Computed values

| formula | system | functional | remark | segregation energy at the most stable site, relative to a substitutional site in bulk Ir (negative = favorable segregation) [eV] |
|---|---|---|---|---|
| Mg at the Ir/β-Si$_{3}$N$_{4}$ coincidence phase boundary, (111) plane of Ir against (0001) plane of β-Si$_{3}$N$_{4}$ | one solute per 1.60 nm² of interface, lattice-matched at 25:3 surface cells with a 30° twist, mismatch strain of 3.2% and 3.2% taken up by Si$_{3}$N$_{4}$ | r2SCAN meta-GGA | not checked against measurements; an idealized interface, with no sites tried inside the Si3N4 | -1.62 |
| Cr at the Σ5 symmetric tilt grain boundary on the (310) plane with [001] tilt axis in fcc Ir | A = 0.94 nm² per solute | RPBE | the same calculation in r2SCAN missed its lab check | -0.13 |